Simulation summary

formula, space group, case, method, remark, shortest Ir–Ir bond length at peak stress among bonds present in the unstrained crystal [Å], maximum Ir-Ir distance at maximum stress among pairs that are neighbors at zero strain [Å]
cubic iridium, No. 225, "in shear on (001) along [110], other stresses relaxed", r²SCAN, past the first instability in r2SCAN, 2.62, 2.95